Computed values

When perovskite-type SrZrO3 in which 1 Sr are replaced by Bi and 1 Sr by K, per 8 formula units (lowest arrangement found, stress-free, space group Pm, pseudocubic axes a ≤ b ≤ c) is calculated with LDA (remark: not checked against measurements; functionals give different space groups; includes local shifts around the defects), the average a-axis polar displacement of zirconium atoms is 0.000 angstrom, the mean polar off-centring of zirconium along the b axis is 0.007 angstrom and the mean polar off-centring of zirconium along the c axis is 0.023 angstrom.